Calculated properties

| Formula | Case | Method | Remark | C_Q(¹⁷O) [MHz] | Quadrupolar asymmetry parameter ηQ |
|---|---|---|---|---|---|
| amorphous InGaZnO4 cooled from the melt at 270 K/ps | O atom (bonded to 2 In and 2 Zn at 1.94 to 2.18 Å), pristine, quenched model 6 | r²SCAN | such values missed their lab check; a learned potential made the glass | 2.50 | 0.61 |